GGA-PBEsol run on rhombohedral MgSnGe2O6 (R3), sheet, 1L nanosheet (remark: doubtful: it includes the strain energy of another functional's geometry) finished: formation energy per atom = -1.79 eV per atom
PET-MAD-S 1.6 (machine-learned potential) run on Ti4IrAu (P4/mmm) finished: formation energy per atom = -0.57 eV per atom
PET-MAD-S 1.6 (machine-learned potential) run on orthorhombic ordered NbAs0.375P0.625 (Pmm2) finished: formation energy per atom = -0.98 eV per atom
r2SCAN+rVV10 run on hexagonal La3FeGa3Ge2 (P-62m) finished: formation energy per atom = -0.61 eV per atom
LDA run on rhombohedral Hf3Ta3ZrV2 (R3) (remark: doubtful: it includes the strain energy of another functional's geometry) finished: formation energy per atom = 0.13 eV per atom
GGA-PBEsol run on orthorhombic BaSrRh2Co2Sn4 (Imma) finished: formation energy per atom = -0.40 eV per atom
r²SCAN run on orthorhombic HfTiSi2O8 (Immm) finished: formation energy per atom = -3.08 eV per atom
BEEF-vdW run on orthorhombic Sc4SnGeN (Cmcm) (remark: doubtful: it includes the strain energy of another functional's geometry) finished: formation energy per atom = -1.01 eV per atom